First-principles data

When Al₂CaZn₂ [P4/mmm] is calculated with PBEsol, the in-plane ρ0 × λ (⊥ c) is 11.78 10⁻¹⁶ Ω m², the ρ0λ along c is 15.98 10⁻¹⁶ Ω m², the Poisson's ratio from the Hill-averaged bulk and shear moduli is 0.219, the polycrystalline longitudinal sound velocity is 5.729 km s⁻¹, the isotropic aggregate VS is 3.435 km s⁻¹ and the elastic Debye temperature θD is 426.1 K.
When NNbTa [P-3m1] is calculated with PBEsol, the in-plane ρ0 × λ (⊥ c) is 10.90 10⁻¹⁶ Ω m², the ρ0λ along c is 10.36 10⁻¹⁶ Ω m², the Poisson's ratio from the Hill-averaged bulk and shear moduli is 0.295, the polycrystalline longitudinal sound velocity is 6.059 km s⁻¹, the isotropic aggregate VS is 3.266 km s⁻¹ and the elastic Debye temperature θD is 457.9 K.
When Ag₂CuRh [P4mm] (same cell size and shape as Ir₂RhCu) is calculated with PBEsol, the in-plane ρ0 × λ (⊥ c) is 7.100 10⁻¹⁶ Ω m² and the ρ0λ along c is 15.31 10⁻¹⁶ Ω m².
We ran PBEsol on NbRu₂V₃ [P4/mmm] and found that its in-plane ρ0 × λ (⊥ c) is 8.936 10⁻¹⁶ Ω m², its ρ0λ along c is 9.922 10⁻¹⁶ Ω m², its Poisson's ratio from the Hill-averaged bulk and shear moduli is 0.363, its polycrystalline longitudinal sound velocity is 6.136 km s⁻¹, its isotropic aggregate VS is 2.849 km s⁻¹ and its elastic Debye temperature θD is 398.4 K.